Simulation summary

ordered W0.5Mo0.5SeTe (P3m1, #156), neutral Se-on-Te antisite (next to 3 Mo), 24 atoms/cell by HSE06 => theoretical widest DOS gap near the Fermi level EF 1.032 eV, theoretical E_gap (HOMO-LUMO) 1.032 eV
Ge2HfO8Si (Cmmm, #65), substitutional N on the O site (next to 2 Ge and 1 Hf), doped with 12.5% nitrogen by HSE06@PBE => theoretical widest DOS gap near the Fermi level EF 1.823 eV, theoretical E_gap (HOMO-LUMO) 1.768 eV, total magnetization of the cell 1 μ_B, largest local magnetic moment (spin contribution) 0.273 μ_B
H3Li2Rb (P-3m1, #164), substitutional Mg on the Li site, 1 out of 8 by SCAN => theoretical widest DOS gap near the Fermi level EF 2.951 eV, theoretical E_gap (HOMO-LUMO) 0.000 eV
AlInO3 (P63/mmc, #194), neutral native Al interstitial, 30 atoms/cell by PBEsol => theoretical widest DOS gap near the Fermi level EF 1.541 eV, theoretical E_gap (HOMO-LUMO) 0.000 eV